Si(100)-(2×1) slab fully H-capped at the dimers, one H per dimer atom, etch step (*Ge)2(*GeH)SiF + HF(g) → (*Ge)2SiF2 + *GeH2 (HF breaking the Si-Ge dimer bond; Ge in place of three of the site's Si neighbours), 1.18 nm² cell by transition-state theory on r2SCAN+rVV10 (remark: this method missed its lab check on barriers) -> log10 of the reaction rate per free site (s⁻¹) from the gas at 1 Torr and 25 °C -13.3, log10 of the reaction rate per free site (s⁻¹) from the gas at 1 Torr and 250 °C -6.2, log10 of the reaction rate per free site (s⁻¹) from the gas at 1 Torr and 600 °C -2.4, log10 of the rate constant (s⁻¹) from the adsorbed state at 25 °C -8.6, log10 of the rate constant (s⁻¹) from the adsorbed state at 250 °C 0.3, log10 of the rate constant (s⁻¹) from the adsorbed state at 600 °C 5.1
α-cristobalite SiO2(101) with 4.9 single silanols per nm², reaction O-HfCl3* + H2O2 → O-HfCl2(OOH)* + HCl (co-reactant's ligand exchange; following O-H* + HfCl4 → O-HfCl3* + HCl; the grafted Hf is bonded to one O and one OH of the surface), 1.63 nm² cell by transition-state theory on RPBE//r2SCAN+rVV10 (remark: r2SCAN+rVV10 missed its lab check on barriers; the products lie above the transition state) -> log10 of the reaction rate per free site in s⁻¹ from the gas at 1 Torr and 100 °C -4.8, log10 of the reaction rate per free site in s⁻¹ from the gas at 1 Torr and 200 °C -3.8, log10 of the reaction rate per free site in s⁻¹ from the gas at 1 Torr and 300 °C -3.1, log10 of the reaction rate per free site in s⁻¹ from the gas at 1 Torr and 400 °C -2.6, log10 of the rate constant in s⁻¹ from the adsorbed state at 100 °C 4.2, log10 of the rate constant in s⁻¹ from the adsorbed state at 200 °C 5.8
Si0.5Ge0.5(100)-(2×1) with one H per dimer atom, etch step H2O2(g) → H2O (near the surface, with no covalent bond to it) + O (on its neighbour Ge and the site's own Si), with the surface's Ge-Si parted (the first reaction of H2O2 near the Si-Ge dimer bond of (*Ge)2(*GeH)SiH), at a site where one Si atom starts bonded to H at 1.49, Ge at 2.38, Ge at 2.39, Ge at 2.44 Å, 1.22 nm² cell by transition-state theory on r2SCAN+rVV10 (remark: this method missed its lab check on barriers; another bond may react more easily; one random arrangement of the alloy) -> log10 of the reaction rate per free site (s⁻¹) from the gas at 1 Torr and 25 °C -4.3, log10 of the reaction rate per free site (s⁻¹) from the gas at 1 Torr and 250 °C -1.4, log10 of the reaction rate per free site (s⁻¹) from the gas at 1 Torr and 600 °C 0.4, log10 of the rate constant (s⁻¹) from the adsorbed state at 25 °C 1.6, log10 of the rate constant (s⁻¹) from the adsorbed state at 250 °C 6.0, log10 of the rate constant (s⁻¹) from the adsorbed state at 600 °C 8.4